Computed values

compound, symmetry, theory, volume per atom [Å³/atom]
ordered GaP0.2As0.8, "I-4m2, tetragonal", GFN1-xTB (tight binding), 24
ZnSnBaSb2, "Cmc21, orthorhombic", DFT (r2SCAN), 32